Relaxed structures from a DFT study of Pt on Ga's site in Ga7AlAs8 (F-43m)

They can include metastable forms and reference structures, such as a clean host or a free molecule. Learned potentials proposed many of the starting structures, and made any amorphous part.

A periodic cell (Al4As32Ga27Pt, charge +1), relaxed in r2SCAN:
64
Lattice="0 11.3396 0 -11.3396 0 0 0 0 11.3396" pbc="T T T"
Al -0.018 5.662 0.013
Ga -2.851 8.488 0.024
Al -5.679 11.322 0.013
As -1.41 1.309 1.41
As -7.098 1.417 1.403
As -9.922 4.244 1.403
As -4.247 4.237 1.419
As -7.102 7.093 1.419
As -1.431 7.073 1.427
As -10.034 9.927 1.413
As -4.266 9.91 1.426
Ga -8.527 0.033 2.819
Ga -11.305 2.815 2.82
Ga -5.677 2.83 2.829
Ga -8.509 5.664 2.83
Ga -2.844 5.666 2.839
Ga -5.674 8.497 2.839
Ga -0.029 8.483 2.854
Ga -2.854 11.311 2.852
As -4.253 1.42 4.248
As -1.424 4.239 4.244
As -7.087 4.252 4.243
As -9.919 7.085 4.25
As -7.101 9.916 4.244
As -9.933 1.406 4.272
As -4.267 7.073 4.262
As -1.432 9.908 4.264
Ga -5.666 0.024 5.664
Ga -8.496 2.844 5.661
Ga -2.834 2.831 5.672
Ga -11.316 5.673 5.664
Al -5.678 5.662 5.674
Ga -8.509 8.505 5.673
Ga -2.845 8.496 5.67
Al -0.017 11.322 5.673
As -7.073 1.43 7.07
As -1.407 1.418 7.09
As -9.909 4.267 7.07
As -4.248 4.253 7.082
As -7.086 7.093 7.083
As -1.426 7.09 7.097
As -9.922 9.932 7.09
As -4.249 9.914 7.097
Ga -8.484 0.019 8.478
Ga -2.821 0.033 8.519
Ga -5.662 2.843 8.493
Ga -11.32 2.857 8.476
Ga -8.496 5.677 8.493
Ga -2.835 5.663 8.507
Ga -11.308 8.518 8.518
Ga -5.677 8.506 8.508
As -9.896 1.447 9.883
As -4.274 1.403 9.929
As -1.407 4.243 9.918
As -7.075 4.265 9.906
As -9.937 7.065 9.928
As -4.252 7.088 9.916
As -7.099 9.932 9.919
As -1.409 9.93 10.021
Pt -11.287 0.05 11.287
Ga -2.819 2.811 11.301
Ga -8.486 2.854 11.314
Ga -5.667 5.673 11.313
Ga -8.532 8.519 11.303

A periodic cell (Al4As32Ga27Pt, charge +1, atomic moments summing to 1.3 μB), relaxed in r2SCAN:
64
Lattice="0 11.3396 0 -11.3396 0 0 0 0 11.3396" pbc="T T T"
Ga -8.503 2.837 0.007
Al -0.01 5.665 0.002
Ga -2.843 8.497 0.02
Al -5.675 11.329 0.002
Pt -0.018 11.323 0.044
As -7.085 1.416 1.41
As -1.46 1.421 1.378
As -9.924 4.254 1.41
As -4.265 4.265 1.426
As -7.075 7.076 1.425
As -1.419 7.08 1.417
As -9.92 9.879 1.377
As -4.259 9.922 1.417
Ga -8.504 0.021 2.821
Ga -11.319 2.836 2.823
Ga -5.674 2.839 2.836
Ga -8.501 5.666 2.835
Ga -2.842 5.682 2.838
Ga -5.658 8.499 2.838
Ga -0.008 8.494 2.833
Ga -2.845 11.333 2.833
As -9.938 1.401 4.247
As -1.429 4.248 4.245
As -7.092 9.911 4.244
As -1.415 9.925 4.238
As -4.257 1.421 4.251
As -7.092 4.248 4.252
As -9.919 7.083 4.25
As -4.26 7.081 4.266
Ga -5.672 0.017 5.67
Ga -8.508 2.832 5.66
Ga -2.838 2.836 5.671
Ga -11.323 5.668 5.67
Al -5.676 5.664 5.673
Ga -8.504 8.502 5.671
Ga -2.83 8.51 5.655
Al -0.011 11.328 5.668
As -7.096 1.417 7.084
As -1.411 1.42 7.081
As -9.922 4.244 7.084
As -4.255 4.252 7.083
As -7.088 7.085 7.083
As -1.421 7.098 7.088
As -9.919 9.928 7.081
As -4.242 9.918 7.089
Ga -2.833 0.047 8.512
Ga -5.674 2.838 8.493
Ga -0.006 2.836 8.508
Ga -8.501 5.665 8.493
Ga -2.836 5.672 8.495
Ga -11.292 8.507 8.511
Ga -5.667 8.504 8.495
Ga -8.504 11.334 8.508
As -9.957 1.383 9.949
As -4.274 1.421 9.929
As -7.093 4.247 9.913
As -1.419 4.261 9.912
As -9.918 7.065 9.928
As -4.249 7.09 9.912
As -7.078 9.921 9.912
As -1.409 9.929 9.949
Ga -2.863 2.875 11.309
Ga -5.672 5.669 11.321
Ga -8.466 8.477 11.307

A periodic cell (Al4As32Ga27Pt, charge +3), relaxed in r2SCAN with forces of up to 0.11 eV/Å left:
64
Lattice="0 11.3396 0 -11.3396 0 0 0 0 11.3396" pbc="T T T"
Al -0.008 5.672 0.01
Ga -2.861 8.479 0.022
Al -5.667 11.331 0.01
Pt -0.052 11.288 0.012
Ga -8.489 2.851 0.072
As -7.068 1.418 1.424
As -1.394 1.437 1.376
As -9.923 4.271 1.425
As -4.249 4.251 1.425
As -7.089 7.091 1.426
As -1.422 7.084 1.41
As -9.903 9.947 1.376
As -4.255 9.918 1.411
Ga -5.661 2.845 2.843
Ga -8.495 5.679 2.843
Ga -2.837 5.682 2.838
Ga -5.657 8.504 2.838
Ga -0.032 8.502 2.833
Ga -2.837 11.307 2.834
Ga -8.481 0.06 2.85
Ga -11.281 2.858 2.85
As -4.24 1.421 4.244
As -1.432 4.246 4.246
As -7.09 4.25 4.25
As -9.919 7.099 4.244
As -7.094 9.908 4.246
As -1.413 9.925 4.247
As -9.935 1.405 4.268
As -4.267 7.073 4.254
Ga -2.841 8.5 5.642
Ga -5.676 0.018 5.668
Ga -8.499 2.84 5.663
Ga -2.836 2.839 5.675
Ga -11.322 5.664 5.668
Al -5.676 5.663 5.67
Ga -8.501 8.503 5.675
Al -0.01 11.331 5.676
As -7.105 1.423 7.094
As -1.415 1.414 7.085
As -9.915 4.235 7.094
As -4.261 4.247 7.083
As -7.092 7.078 7.084
As -1.434 7.09 7.075
As -9.926 9.925 7.084
As -4.25 9.906 7.075
Ga -2.86 0.053 8.48
Ga -5.674 2.84 8.496
Ga -0.039 2.842 8.509
Ga -8.5 5.665 8.496
Ga -2.84 5.669 8.483
Ga -11.287 8.48 8.48
Ga -5.671 8.5 8.483
Ga -8.499 11.299 8.509
As -4.278 1.413 9.927
As -7.109 4.23 9.921
As -1.418 4.276 9.916
As -9.928 7.063 9.926
As -4.258 7.082 9.906
As -7.064 9.922 9.916
As -1.429 9.911 9.91
As -9.971 1.369 10.015
Ga -2.854 2.867 11.267
Ga -5.676 5.665 11.314
Ga -8.473 8.486 11.268

A periodic cell (Al4As32Ga27Pt, charge -1, atomic moments summing to 1.3 μB), relaxed in r2SCAN:
64
Lattice="0 11.3396 0 -11.3396 0 0 0 0 11.3396" pbc="T T T"
Ga -2.819 2.804 0.004
Al -0.015 5.659 0.008
Ga -8.536 8.521 0.004
Al -5.681 11.326 0.008
As -7.099 1.417 1.409
As -1.408 1.35 1.407
As -9.923 4.242 1.409
As -4.252 4.245 1.414
As -7.094 7.088 1.413
As -1.425 7.085 1.42
As -9.99 9.933 1.407
As -4.255 9.914 1.419
Ga -2.839 0.008 2.833
Ga -5.675 2.829 2.83
Ga -0.005 2.807 2.815
Ga -8.51 5.664 2.83
Ga -2.839 5.669 2.834
Ga -11.332 8.502 2.834
Ga -5.671 8.501 2.834
Ga -8.533 11.335 2.815
As -7.09 4.249 4.248
As -1.418 4.248 4.248
As -7.092 9.921 4.248
As -9.935 1.405 4.264
As -4.259 1.418 4.256
As -9.922 7.08 4.255
As -4.262 7.078 4.26
As -1.424 9.917 4.25
Ga -5.669 0.011 5.662
Ga -8.506 2.833 5.663
Ga -2.835 2.832 5.671
Ga -11.329 5.671 5.663
Al -5.678 5.662 5.672
Ga -8.509 8.505 5.671
Ga -2.837 8.504 5.667
Al -0.013 11.326 5.679
As -7.075 1.421 7.071
As -1.416 1.418 7.095
As -9.919 4.264 7.07
As -4.252 4.253 7.085
As -7.087 7.088 7.086
As -1.418 7.087 7.086
As -9.922 9.923 7.096
As -4.253 9.924 7.086
Ga -8.499 0.033 8.495
Ga -11.307 2.84 8.495
Ga -5.668 2.835 8.501
Ga -8.505 5.672 8.5
Ga -2.833 5.666 8.506
Ga -5.674 8.507 8.506
Ga -0.006 8.518 8.528
Ga -2.821 11.334 8.529
As -9.891 1.449 9.886
As -4.269 1.407 9.929
As -1.416 4.239 9.919
As -7.073 4.267 9.915
As -9.932 7.072 9.929
As -4.261 7.08 9.918
As -7.1 9.924 9.919
As -1.409 9.93 9.982
Pt -11.291 0.048 11.286
Ga -8.499 2.842 11.3
Ga -5.667 5.672 11.328
Ga -2.837 8.502 11.326

A periodic cell (Al4As32Ga27Pt, charge -3), relaxed in r2SCAN:
64
Lattice="0 11.3396 0 -11.3396 0 0 0 0 11.3396" pbc="T T T"
Al -0.009 5.662 0.003
Al -5.678 11.331 0.003
Ga -2.826 2.819 0.055
Ga -8.521 8.514 0.056
As -7.104 1.411 1.416
As -1.386 1.403 1.381
As -9.928 4.235 1.416
As -4.267 4.276 1.418
As -7.064 7.073 1.418
As -1.41 7.113 1.407
As -4.227 9.931 1.407
As -9.937 9.955 1.381
Ga -2.8 0.067 2.794
Ga -5.676 2.831 2.827
Ga -0.059 2.818 2.82
Ga -8.509 5.664 2.827
Ga -2.827 5.69 2.823
Ga -11.273 8.539 2.794
Ga -5.65 8.513 2.823
Ga -8.521 11.28 2.82
As -9.935 1.405 4.243
As -1.411 9.929 4.219
As -4.26 1.419 4.256
As -7.095 4.245 4.254
As -1.422 4.276 4.262
As -9.921 7.079 4.256
As -4.26 7.08 4.255
As -7.064 9.918 4.263
Ga -2.827 8.513 5.644
Ga -5.669 0.018 5.666
Ga -8.518 2.822 5.669
Ga -2.831 2.83 5.671
Ga -11.323 5.671 5.666
Al -5.679 5.661 5.673
Ga -8.509 8.509 5.67
Al -0.009 11.331 5.672
As -7.087 1.409 7.084
As -1.419 1.411 7.101
As -4.258 4.245 7.089
As -9.932 4.253 7.084
As -7.095 7.082 7.089
As -1.423 7.074 7.061
As -9.928 9.92 7.101
As -4.266 9.917 7.06
Ga -8.542 0.058 8.535
Ga -11.282 2.799 8.535
Ga -5.671 2.822 8.513
Ga -8.517 5.668 8.513
Ga -2.832 5.664 8.504
Ga -5.676 8.508 8.505
Ga -0.06 8.516 8.518
Ga -2.824 11.279 8.517
As -4.247 1.404 9.931
As -1.42 4.234 9.922
As -7.086 4.253 9.927
As -9.935 7.093 9.93
As -4.26 7.08 9.917
As -7.107 9.92 9.922
As -1.387 9.953 9.935
As -9.97 1.37 9.969
Ga -8.538 2.801 11.279
Ga -5.669 5.67 11.318
Ga -2.801 8.54 11.273
Pt -0.003 11.337 11.338

A periodic cell (Al4As32Ga27Pt, charge -2, atomic moments summing to 0.7 μB), relaxed in r2SCAN:
64
Lattice="0 11.3396 0 -11.3396 0 0 0 0 11.3396" pbc="T T T"
Ga -2.862 2.849 0.023
Al -0.011 5.655 0.003
Ga -8.488 8.478 0.025
Al -5.686 11.328 0.003
Pt -11.293 0.043 0.066
As -7.108 1.415 1.409
As -1.473 1.402 1.36
As -9.926 4.232 1.409
As -4.276 4.274 1.419
As -7.063 7.063 1.421
As -1.417 7.091 1.414
As -9.934 9.867 1.364
As -4.25 9.924 1.415
Ga -2.834 0.045 2.812
Ga -5.681 2.83 2.829
Ga -0.054 2.799 2.784
Ga -8.51 5.659 2.829
Ga -2.836 5.679 2.831
Ga -11.294 8.505 2.812
Ga -5.66 8.503 2.832
Ga -8.536 11.285 2.787
As -9.943 1.395 4.221
As -1.412 9.927 4.218
As -4.27 1.421 4.263
As -7.096 4.244 4.253
As -1.419 4.256 4.251
As -9.92 7.07 4.264
As -4.253 7.085 4.267
As -7.082 9.92 4.253
Ga -5.665 0.008 5.671
Ga -8.523 2.817 5.652
Ga -2.834 2.831 5.671
Ga -11.332 5.674 5.671
Al -5.677 5.663 5.671
Ga -8.509 8.505 5.672
Ga -2.82 8.52 5.659
Al -0.011 11.33 5.666
As -7.085 1.413 7.067
As -1.413 1.418 7.096
As -9.927 4.255 7.067
As -4.256 4.252 7.085
As -7.088 7.084 7.087
As -1.407 7.105 7.092
As -9.922 9.929 7.095
As -4.236 9.932 7.092
Ga -8.515 0.05 8.515
Ga -11.291 2.825 8.515
Ga -5.677 2.829 8.497
Ga -8.511 5.663 8.498
Ga -2.829 5.672 8.499
Ga -5.668 8.511 8.499
Ga -0.01 8.543 8.559
Ga -2.802 11.331 8.557
As -9.948 1.393 9.921
As -4.273 1.417 9.931
As -1.423 4.242 9.915
As -7.082 4.257 9.917
As -9.923 7.07 9.931
As -4.254 7.086 9.913
As -7.099 9.917 9.915
As -1.369 9.976 10.013
Ga -8.526 2.814 11.279
Ga -5.666 5.673 11.323
Ga -2.82 8.522 11.311

A periodic cell (Al4As32Ga27Pt, atomic moments summing to 0.7 μB), relaxed in r2SCAN:
64
Lattice="0 11.3396 0 -11.3396 0 0 0 0 11.3396" pbc="T T T"
Al -0.016 5.66 0.008
Ga -2.854 8.485 0.024
Al -5.68 11.323 0.008
As -1.449 1.348 1.365
As -7.1 1.415 1.404
As -9.923 4.242 1.405
As -4.264 4.258 1.422
As -7.082 7.077 1.421
As -1.427 7.072 1.43
As -10 9.88 1.359
As -4.265 9.914 1.43
Ga -8.549 0.004 2.788
Ga -2.845 0.001 2.834
Ga -11.337 2.802 2.795
Ga -5.678 2.83 2.831
Ga -8.508 5.664 2.831
Ga -2.845 5.667 2.843
Ga -5.674 8.498 2.842
Ga -0.005 8.491 2.836
As -9.94 1.401 4.25
As -7.09 4.25 4.246
As -1.418 4.237 4.242
As -7.107 9.924 4.238
As -1.425 9.916 4.246
As -4.257 1.418 4.253
As -9.921 7.083 4.253
As -4.26 7.082 4.268
Ga -5.667 0.018 5.665
Ga -8.506 2.834 5.656
Ga -2.831 2.827 5.674
Ga -11.323 5.673 5.665
Al -5.677 5.664 5.674
Ga -8.513 8.51 5.673
Ga -2.833 8.509 5.671
Al -0.015 11.324 5.673
As -7.077 1.424 7.069
As -1.408 1.415 7.1
As -9.915 4.263 7.068
As -4.248 4.252 7.082
As -7.087 7.094 7.082
As -1.417 7.096 7.098
As -9.924 9.931 7.099
As -4.239 9.926 7.103
Ga -8.49 0.029 8.496
Ga -5.665 2.839 8.495
Ga -11.312 2.853 8.495
Ga -8.499 5.673 8.493
Ga -2.834 5.667 8.506
Ga -11.318 8.522 8.546
Ga -5.672 8.509 8.506
Ga -2.806 0.02 8.555
As -9.893 1.449 9.889
As -4.274 1.414 9.933
As -1.417 4.246 9.917
As -7.072 4.267 9.905
As -9.925 7.061 9.931
As -4.255 7.086 9.915
As -7.095 9.925 9.917
As -1.402 9.92 10.039
Pt -11.288 0.049 11.293
Ga -2.845 2.841 11.33
Ga -8.488 2.854 11.309
Ga -5.667 5.673 11.321
Ga -8.5 8.492 11.325

A periodic cell (Al4As32Ga27Pt, atomic moments summing to 2 μB), relaxed in r2SCAN:
64
Lattice="0 11.3396 0 -11.3396 0 0 0 0 11.3396" pbc="T T T"
Ga -8.511 2.829 0
Al -0.007 5.663 0.003
Al -5.676 11.333 0.003
Pt -0.022 11.318 0.013
As -7.085 1.42 1.417
As -1.418 1.426 1.414
As -9.92 4.255 1.417
As -4.253 4.258 1.418
As -7.082 7.087 1.418
As -1.415 7.09 1.412
As -9.914 9.922 1.414
As -4.25 9.925 1.412
Ga -8.501 0.011 2.835
Ga -2.835 0.003 2.832
Ga -11.33 2.839 2.835
Ga -5.671 2.84 2.833
Ga -8.499 5.669 2.834
Ga -2.835 5.681 2.831
Ga -11.337 8.505 2.831
Ga -5.659 8.505 2.832
As -1.422 4.257 4.25
As -7.083 9.918 4.25
As -1.416 9.924 4.246
As -9.93 1.41 4.257
As -4.257 1.421 4.253
As -7.09 4.25 4.254
As -9.919 7.083 4.253
As -4.26 7.08 4.254
Ga -5.673 0.009 5.67
Ga -8.507 2.832 5.666
Ga -2.837 2.84 5.667
Ga -11.33 5.667 5.67
Al -5.675 5.665 5.67
Ga -8.5 8.502 5.667
Ga -2.836 8.504 5.654
Al -0.007 11.333 5.671
As -7.092 1.417 7.088
As -1.419 1.419 7.08
As -9.922 4.247 7.088
As -4.26 4.25 7.084
As -7.09 7.08 7.085
As -1.423 7.086 7.078
As -9.921 9.92 7.08
As -4.254 9.917 7.078
Ga -2.839 0.011 8.496
Ga -5.67 2.832 8.503
Ga -0.004 2.829 8.507
Ga -8.508 5.669 8.504
Ga -2.838 5.668 8.495
Ga -11.329 8.501 8.496
Ga -5.672 8.501 8.495
Ga -8.512 11.336 8.507
As -9.949 1.391 9.946
As -4.261 1.409 9.926
As -7.092 4.248 9.918
As -1.421 4.256 9.916
As -9.931 7.079 9.926
As -4.256 7.083 9.915
As -7.084 9.92 9.916
As -1.421 9.919 9.908
Ga -2.839 2.838 11.325
Ga -5.673 5.667 11.326
Ga -8.501 8.501 11.325
Ga -2.836 8.504 11.334

A periodic cell (Al4As32Ga27Pt, charge +2, atomic moments summing to 0.6 μB), relaxed in r2SCAN:
64
Lattice="0 11.3396 0 -11.3396 0 0 0 0 11.3396" pbc="T T T"
Ga -8.496 2.844 0.012
Al -0.015 5.665 0.01
Ga -2.849 8.491 0.022
Al -5.675 11.325 0.01
Pt -0.02 11.32 0.01
As -7.082 1.421 1.409
As -1.413 1.386 1.411
As -4.247 4.247 1.422
As -9.919 4.258 1.41
As -7.093 7.093 1.422
As -1.423 7.081 1.417
As -9.954 9.927 1.412
As -4.259 9.917 1.417
Ga -8.497 0.054 2.838
Ga -11.286 2.843 2.838
Ga -5.671 2.841 2.835
Ga -8.499 5.669 2.835
Ga -2.839 5.677 2.837
Ga -5.663 8.501 2.837
Ga -0.028 8.49 2.846
Ga -2.85 11.312 2.846
As -4.252 1.422 4.248
As -1.426 4.245 4.244
As -9.918 7.088 4.248
As -7.094 9.914 4.244
As -9.933 1.407 4.273
As -7.088 4.252 4.25
As -4.264 7.076 4.258
As -1.423 9.917 4.254
Ga -5.673 0.022 5.669
Ga -8.497 2.842 5.666
Ga -2.838 2.84 5.669
Ga -11.317 5.667 5.669
Al -5.675 5.665 5.671
Ga -8.5 8.502 5.669
Ga -2.841 8.499 5.657
Al -0.015 11.325 5.671
As -7.091 1.424 7.086
As -1.412 1.42 7.079
As -9.915 4.249 7.086
As -4.257 4.25 7.084
As -7.09 7.083 7.084
As -1.428 7.091 7.088
As -9.919 9.927 7.079
As -4.249 9.912 7.088
Ga -2.841 0.052 8.492
Ga -5.67 2.841 8.495
Ga -0.014 2.845 8.493
Ga -8.499 5.67 8.495
Ga -2.84 5.668 8.495
Ga -11.288 8.499 8.492
Ga -5.672 8.5 8.495
Ga -8.495 11.325 8.493
As -9.951 1.389 9.947
As -4.275 1.406 9.928
As -7.092 4.247 9.912
As -1.414 4.259 9.915
As -9.933 7.064 9.928
As -4.252 7.087 9.914
As -7.081 9.926 9.915
As -1.418 9.922 9.945
Ga -2.839 2.841 11.282
Ga -5.673 5.667 11.312
Ga -8.498 8.501 11.282

A periodic cell (Al4As32Ga27Pt, charge +1), relaxed in r2SCAN:
64
Lattice="0 11.3396 0 -11.3396 0 0 0 0 11.3396" pbc="T T T"
Ga -11.308 0.019 0.014
Ga -2.814 2.867 0.004
Ga -2.828 8.501 0.005
Al -5.677 11.337 0.01
As -7.09 1.433 1.413
As -9.879 4.284 1.369
As -4.256 4.252 1.418
As -7.071 7.102 1.402
As -1.397 7.08 1.41
As -9.92 9.916 1.421
As -4.245 9.925 1.411
As -1.405 1.433 1.518
Ga -8.525 0.036 2.81
Ga -5.666 2.83 2.838
Pt -11.279 2.892 2.781
Ga -8.483 5.689 2.809
Ga -2.809 5.658 2.806
Ga -5.659 8.508 2.808
Ga -0.005 8.506 2.838
Ga -2.848 11.324 2.857
As -1.408 4.138 4.245
As -7.091 4.254 4.235
As -9.921 7.079 4.238
As -10.037 1.415 4.262
As -4.265 1.407 4.261
As -4.25 7.069 4.258
As -7.099 9.929 4.251
As -1.429 9.905 4.257
Ga -8.519 2.86 5.64
Ga -2.855 2.809 5.691
Ga -11.309 5.651 5.652
Al -5.677 5.659 5.669
Ga -8.506 8.502 5.665
Ga -2.842 8.496 5.668
Ga -5.676 11.334 5.671
Al -0.049 11.309 5.702
As -7.095 1.414 7.079
As -1.432 1.41 7.106
As -9.918 4.248 7.094
As -4.249 4.258 7.085
As -7.083 7.091 7.078
As -1.421 7.078 7.079
As -9.914 9.925 7.081
As -4.257 9.916 7.09
Ga -8.504 0.001 8.504
Ga -0.006 2.83 8.501
Ga -5.659 2.86 8.5
Ga -8.491 5.685 8.498
Ga -2.83 5.666 8.505
Ga -11.305 8.51 8.499
Ga -5.669 8.506 8.502
Ga -2.843 11.338 8.514
As -9.919 1.428 9.922
As -4.251 1.409 9.938
As -7.067 4.268 9.903
As -1.399 4.259 9.922
As -9.909 7.099 9.909
As -4.244 7.09 9.918
As -7.082 9.928 9.916
As -1.421 9.927 9.931
Ga -8.477 2.855 11.308
Al -11.311 5.687 11.317
Ga -5.662 5.682 11.328
Ga -8.493 8.511 11.324

A periodic cell (Al4As32Ga27Pt, charge +1, atomic moments summing to 1.3 μB), relaxed in r2SCAN:
64
Lattice="0 11.3396 0 -11.3396 0 0 0 0 11.3396" pbc="T T T"
Ga -11.294 0.012 0.009
Ga -8.497 2.832 0.003
Al -0.011 5.659 0.014
As -7.07 1.421 1.407
As -1.423 1.44 1.443
As -9.945 4.221 1.444
As -4.266 4.269 1.414
As -7.09 7.088 1.405
As -1.413 7.101 1.407
As -9.906 9.919 1.423
As -4.247 9.927 1.407
Ga -5.665 2.836 2.831
Ga -8.495 5.671 2.838
Ga -2.856 5.716 2.804
Ga -5.663 8.502 2.816
Ga 0 8.511 2.831
Ga -8.454 11.327 2.815
Pt -0.009 2.811 2.877
Ga -2.843 11.333 2.852
As -9.909 1.38 4.231
As -1.458 4.247 4.204
As -7.08 4.254 4.246
As -9.918 7.092 4.241
As -1.413 9.921 4.249
As -4.261 1.416 4.253
As -4.264 7.096 4.265
As -7.07 9.91 4.261
Ga -11.315 5.669 5.647
Ga -8.491 2.85 5.659
Ga -2.844 2.828 5.669
Al -5.672 5.67 5.674
Ga -8.498 8.504 5.673
Ga -2.833 8.513 5.664
Ga -5.66 11.334 5.675
Al -0.004 11.328 5.672
As -7.084 1.407 7.085
As -1.409 1.423 7.073
As -9.926 4.245 7.075
As -4.25 4.259 7.084
As -7.087 7.085 7.086
As -1.423 7.084 7.077
As -9.916 9.921 7.086
As -4.244 9.923 7.094
Ga -2.824 0.014 8.495
Ga -0.003 2.834 8.497
Ga -5.664 2.853 8.506
Ga -8.505 5.676 8.499
Ga -2.834 5.673 8.502
Ga -11.309 8.501 8.508
Ga -5.668 8.507 8.498
Ga -8.499 11.335 8.506
As -9.917 1.427 9.915
As -4.246 1.412 9.922
As -7.093 4.257 9.917
As -1.41 4.258 9.913
As -9.928 7.068 9.932
As -4.252 7.092 9.916
As -7.082 9.92 9.92
As -1.417 9.934 9.923
Ga -2.837 2.879 11.334
Ga -5.676 5.68 11.324
Ga -8.501 8.501 11.323
Ga -2.831 8.512 11.332
Al -5.664 11.337 11.334

A periodic cell (Al4As32Ga27Pt, charge +3), relaxed in r2SCAN:
64
Lattice="0 11.3396 0 -11.3396 0 0 0 0 11.3396" pbc="T T T"
Al -5.67 0.001 0.002
Ga -8.501 2.802 0.005
Al -0.066 5.668 0.018
As -7.069 1.432 1.422
As -1.402 1.438 1.405
As -4.254 4.262 1.425
As -7.096 7.075 1.422
As -1.416 7.122 1.42
As -9.914 9.913 1.426
As -4.247 9.938 1.419
As -9.985 4.2 1.504
Ga -5.657 2.842 2.837
Ga -2.848 5.724 2.785
Ga -5.664 8.503 2.821
Ga -0.001 8.523 2.843
Ga -8.462 11.329 2.788
Pt -0.035 2.789 2.882
Ga -8.495 5.683 2.899
Ga -2.838 11.334 2.871
As -9.889 1.439 4.244
As -1.386 4.285 4.23
As -4.247 1.432 4.25
As -7.06 4.26 4.255
As -9.917 7.119 4.261
As -4.248 7.094 4.279
As -7.073 9.929 4.277
As -1.405 9.931 4.258
Ga -5.644 0.006 5.678
Ga -2.83 2.813 5.681
Ga -8.46 2.901 5.691
Ga -11.272 5.714 5.696
Al -5.665 5.683 5.687
Ga -8.483 8.515 5.69
Ga -2.826 8.523 5.672
Al -0.015 11.332 5.694
As -7.076 1.408 7.09
As -1.404 1.426 7.093
As -9.918 4.256 7.106
As -4.238 4.266 7.081
As -7.083 7.089 7.105
As -1.42 7.098 7.095
As -9.907 9.929 7.095
As -4.247 9.921 7.098
Ga -2.83 0.011 8.498
Ga -0.001 2.839 8.504
Ga -5.665 2.865 8.512
Ga -8.498 5.687 8.521
Ga -2.835 5.683 8.503
Ga -11.301 8.503 8.526
Ga -5.665 8.514 8.508
Ga -8.486 11.337 8.511
As -9.918 1.425 9.911
As -4.252 1.406 9.925
As -7.094 4.269 9.943
As -1.416 4.257 9.911
As -4.249 7.095 9.926
As -7.082 9.918 9.931
As -1.423 9.932 9.925
As -9.924 7.056 9.967
Ga -2.854 2.894 11.306
Ga -5.666 5.687 11.338
Ga -8.493 8.499 11.335
Ga -2.838 8.523 11.336
Ga -11.275 11.329 11.318

A periodic cell (Al4As32Ga27Pt, charge -1, atomic moments summing to 1.3 μB), relaxed in r2SCAN:
64
Lattice="0 11.3396 0 -11.3396 0 0 0 0 11.3396" pbc="T T T"
Ga -0.007 0.019 0.022
Ga -2.815 2.822 0.015
Al -11.31 5.668 -0.001
Ga -2.83 8.501 0.002
Al -5.678 11.335 0.009
As -7.091 1.424 1.414
As -9.87 4.293 1.369
As -4.25 4.252 1.415
As -7.07 7.104 1.411
As -1.41 7.076 1.414
As -9.921 9.922 1.418
As -4.254 9.917 1.411
As -1.401 1.433 1.479
Ga -8.529 0.03 2.843
Ga -2.833 0 2.818
Ga -5.666 2.833 2.836
Pt -11.279 2.894 2.777
Ga -8.494 5.677 2.797
Ga -2.815 5.651 2.846
Ga -5.66 8.509 2.823
Ga -0.001 8.502 2.835
As -1.403 4.186 4.238
As -7.094 4.255 4.243
As -9.919 7.076 4.247
As -7.088 9.927 4.247
As -9.989 1.416 4.253
As -4.249 1.412 4.257
As -4.259 7.079 4.257
As -1.421 9.921 4.252
Ga -8.528 2.825 5.639
Ga -0.008 5.644 5.65
Ga -5.671 0.001 5.668
Ga -2.836 2.849 5.67
Al -5.677 5.659 5.67
Ga -8.504 8.503 5.664
Ga -2.834 8.501 5.662
Al -0.004 11.333 5.676
As -7.089 1.422 7.082
As -1.423 1.416 7.087
As -9.918 4.251 7.087
As -4.255 4.257 7.092
As -7.085 7.087 7.083
As -1.413 7.088 7.084
As -9.919 9.922 7.084
As -4.25 9.92 7.085
Ga -8.506 0.004 8.503
Ga -2.836 0.005 8.507
Ga -5.66 2.845 8.499
Ga -0.001 2.833 8.503
Ga -8.502 5.676 8.505
Ga -2.827 5.666 8.505
Ga -11.32 8.51 8.499
Ga -5.669 8.506 8.502
As -9.919 1.422 9.929
As -4.259 1.41 9.93
As -7.068 4.257 9.904
As -1.409 4.254 9.93
As -9.926 7.093 9.915
As -4.248 7.086 9.92
As -7.087 9.924 9.92
As -1.416 9.924 9.921
Ga -8.491 2.867 11.329
Ga -5.667 5.673 11.336
Ga -8.504 8.504 11.333

A periodic cell (Al4As32Ga27Pt, charge -3), relaxed in r2SCAN:
64
Lattice="0 11.3396 0 -11.3396 0 0 0 0 11.3396" pbc="T T T"
Ga -0.066 0.021 0.022
Ga -2.829 2.769 0.014
Ga -8.519 2.897 0.035
Ga -5.672 5.665 0.018
Ga -8.521 8.499 0.01
Ga -2.829 8.503 0.006
Al -5.685 11.336 0.011
Al -11.314 5.627 0.05
As -7.1 1.416 1.425
As -1.38 1.468 1.444
As -9.93 4.24 1.439
As -4.233 4.255 1.427
As -7.079 7.103 1.428
As -1.426 7.071 1.432
As -9.927 9.942 1.423
As -4.258 9.92 1.413
Ga -2.8 0.043 2.765
Ga -5.669 2.84 2.84
Pt -0.007 2.894 2.811
Ga -8.52 5.644 2.781
Ga -5.667 8.52 2.823
Ga -0.001 8.507 2.839
Ga -8.538 0.036 2.902
Ga -2.833 5.668 2.911
As -4.222 1.43 4.25
As -9.969 1.456 4.227
As -1.389 4.251 4.225
As -1.415 9.953 4.246
As -7.102 4.252 4.263
As -9.926 7.067 4.254
As -4.287 7.115 4.274
As -7.072 9.926 4.252
Al -11.296 0.036 5.642
Ga -8.534 2.773 5.647
Ga -2.802 2.913 5.636
Ga -5.658 0.02 5.66
Al -5.686 5.666 5.681
Ga -0.067 5.665 5.662
Ga -8.51 8.508 5.659
Ga -2.831 8.527 5.661
As -7.067 1.426 7.099
As -1.415 1.434 7.063
As -9.928 4.257 7.073
As -4.259 4.265 7.098
As -7.103 7.088 7.097
As -1.422 7.122 7.106
As -9.923 9.932 7.084
As -4.253 9.935 7.087
Ga -8.512 0.016 8.508
Ga -2.829 0.02 8.494
Ga 0 2.84 8.508
Ga -5.667 2.862 8.504
Ga -8.525 5.667 8.52
Ga -2.829 5.671 8.512
Ga -11.317 8.516 8.507
Ga -5.671 8.508 8.506
As -4.285 1.406 9.907
As -1.425 4.247 9.945
As -7.081 4.255 9.921
As -9.953 7.079 9.942
As -4.255 7.083 9.933
As -7.1 9.921 9.926
As -1.422 9.918 9.904
As -9.925 1.425 9.95
